Simulation summary

PET-OMat-S (machine-learned potential) gives ZrRuCoAl [No. 216] a ΔHf of -0.62 eV/atom.
SevenNet-l3i5 (machine-learned potential) gives SrLa₂ZrO₆ [No. 148] a ΔHf of -3.27 eV/atom.
WC predicts that BaLaAlO4 [I4mm] has a ΔHf of -3.14 eV/atom.
LDA gives ordered BaMg₀.₇₅Zn₀.₂₅ [No. 123] a ΔHf of -0.09 eV/atom.
LDA predicts that C₇H₄Br₂O [No. 4] (remark: doubtful: it includes the strain energy of another functional's geometry) has a ΔHf of -0.12 eV/atom.
r2SCAN gives PtGe₂SeTe₂ [No. 44] a ΔHf of -0.01 eV/atom.
RPA@r²SCAN predicts that Ta2Mn [I4/mmm] has a ΔHf of -0.17 eV/atom.
Experiment gives MoSe2 (P63/mmc) a formation enthalpy of -234.4 kJ/mol, or -0.8098 eV/atom (298 K, fluorine combustion calorimetry). r2SCAN predicts that molybdenum diselenide [No. 12] (remark: doubtful: it includes the strain energy of another functional's geometry) has a ΔHf of -0.64 eV/atom.